Computed values

Formula & Space group & Functional & Lowest q = 0 optical phonon frequency ν$_{opt}$ (minus sign if imaginary) [cm-1] \\
\hline
Ag1 B1 Mg2 O4 & I$\bar{4}$2m & PET-OMat-S (machine-learned potential) & 93.96 \\
Lu2 O5 Ti1 & C2/c & HSE06 & -137.6 \\